With PBEsol ΔSCF on r2SCAN+rVV10 geometries, we obtain for a Cl atom (in Cl3Si; bonded to Si) of reacted SiCl4 (split into Cl3Si (on Hf and O) and Cl (on Hf)) on clean ($\bar{1}$11) face of HfO$_{2}$ in the monoclinic phase (adsorption density 0.76 nm⁻²) (remark: not checked against measurements; other products may be lower) a Cl 2p3/2 core-level shift (CLS) from the line of Cl bound to Si in gas-phase SiCl$_{4}$ of -0.90 eV.
Calculations on Si(nPr)Cl3 adsorbed on TiN(111), with a full layer of O in the places of the next N (intact molecule, surface coverage 1.08 nm^-2) with r2SCAN+rVV10 (remark: not checked against measurements; an idealized termination) yield an adsorption energy (negative if bound) of -0.59 eV.